DFT results

HSE06 + transition-state theory with a kT/h prefactor gives a Si dangling bond (backed by three C) near the interface of SiO2 on the polar faces of 4H-SiC (0.8 Å into the 4H-SiC from interface 1, the Si face, (0001), of 4H-SiC against SiO2, total charge 0, reaction: Si-H + H′2 → Si-H′ + HH′) (remark: one path at one site in one model; an end point may not be fully relaxed; the reactants have a lower arrangement; this method missed its lab check) a log10 of the zero-point-corrected forward rate per second (at 125 °C) of -20.7 and a log10 of the zero-point-corrected forward rate per second (at 400 °C) of -6.8. r2SCAN + transition-state theory with a kT/h prefactor gives a Si dangling bond (backed by two Si and one Ge, a model of the Pb1 centre) near the interface of SiO2 on Si0.75Ge0.25(001) strained to Si (1.0 Å into the Si0.75Ge0.25 from interface 1, total charge 0, reaction: Si-Cl + H2O → Si-OH + HCl) (remark: one path at one site in one model; an end point may not be fully relaxed; not checked against measurements) a log10 of the zero-point-corrected forward rate per second (at 125 °C) of -2.1, a log10 of the zero-point-corrected forward rate per second (at 400 °C) of 4.3, a log10 of the zero-point-corrected reverse rate per second (at 125 °C) of 3.1 and a log10 of the zero-point-corrected reverse rate per second (at 400 °C) of 7.3. r2SCAN + transition-state theory with a kT/h prefactor gives V_O near the interfaces of SiO2 on polar-terminated Al0.25Ga0.75N (3.0 Å into the amorphous SiO2 from interface 1, the metal face, (0001), of Al0.25Ga0.75N against SiO2, total charge 0, reaction: Si-Si + H2O → Si-OH + H-Si) (remark: one path at one site in one model; may include a change elsewhere in the stack; not checked against measurements) a log10 of the zero-point-corrected forward rate per second (at 125 °C) of -28.3, a log10 of the zero-point-corrected forward rate per second (at 400 °C) of -11.2, a log10 of the zero-point-corrected reverse rate per second (at 125 °C) of -21.5 and a log10 of the zero-point-corrected reverse rate per second (at 400 °C) of -7.2. r2SCAN+rVV10 + transition-state theory with a kT/h prefactor gives a regular Si-O bond near the interface of SiO2 on relaxed Si0.25Ge0.75(001) (0.4 Å into the Si0.25Ge0.75 from interface 1, total charge 0, reaction: Si-O + H2 → Si-H + H-O) (remark: one path at one site in one model; not checked against measurements) a log10 of the zero-point-corrected forward rate per second (at 125 °C) of -15.0 and a log10 of the zero-point-corrected forward rate per second (at 400 °C) of -3.4. HSE06 + transition-state theory with a kT/h prefactor gives V_O near the orthorhombic Hf0.5Zr0.5O2(100)/amorphous SiO2 interface (3.0 Å into the orthorhombic Hf0.5Zr0.5O2 from interface 1, total charge +2, reaction: H in the O vacancy + H on a nearby anion → the vacancy + H2) (remark: one path at one site in one model; the reactants have a lower arrangement; not checked against measurements) a log10 of the zero-point-corrected forward rate per second (at 125 °C) of 6.7 and a log10 of the zero-point-corrected forward rate per second (at 400 °C) of 9.5. HISS + transition-state theory with a kT/h prefactor gives oxygen vacancy near the a-HfO2/a-SiO2 interface (2.0 Å into the amorphous HfO2 from interface 2, total charge +1, reaction: H in the O vacancy → the vacancy + H on a nearby anion) (remark: one path at one site in one model; not checked against measurements) a log10 of the zero-point-corrected forward rate per second (at 125 °C) of -31.0, a log10 of the zero-point-corrected forward rate per second (at 400 °C) of -12.8, a log10 of the zero-point-corrected reverse rate per second (at 125 °C) of 2.9 and a log10 of the zero-point-corrected reverse rate per second (at 400 °C) of 7.2. RPBE + transition-state theory with a kT/h prefactor gives a 2Al+1Ga-backed N dangling-bond trap near Si3N4 on polar-face Al0.25Ga0.75N (0.8 Å into the Al0.25Ga0.75N from interface 2, the N face, (000-1), of Al0.25Ga0.75N against Si3N4, total charge 0, reaction: N-H → bare N + H on a nearby anion) (remark: one path at one site in one model; not checked against measurements) a log10 of the zero-point-corrected forward rate per second (at 125 °C) of 6.8, a log10 of the zero-point-corrected forward rate per second (at 400 °C) of 9.5, a log10 of the zero-point-corrected reverse rate per second (at 125 °C) of 7.8 and a log10 of the zero-point-corrected reverse rate per second (at 400 °C) of 10.1. HISS + transition-state theory with a kT/h prefactor predicts that an As dangling bond, one As, one Ga and one In backbond, near the Al2O3/In0.5Ga0.5As(001) interface with As-terminated In0.5Ga0.5As (1.3 Å into the In0.5Ga0.5As from interface 1, the upper As-terminated (001) face of In0.5Ga0.5As against Al2O3, total charge 0, reaction: among the atoms of As-H + HCl, a step that breaks As-H and As-H and forms H-H) (remark: one path at one site in one model; a more direct path may be much lower; a lower spin state wasn't relaxed; not checked against measurements) has a log10 of the zero-point-corrected forward rate per second (at 125 °C) of -12.3, a log10 of the zero-point-corrected forward rate per second (at 400 °C) of -1.8, a log10 of the zero-point-corrected reverse rate per second (at 125 °C) of 0.5 and a log10 of the zero-point-corrected reverse rate per second (at 400 °C) of 5.8.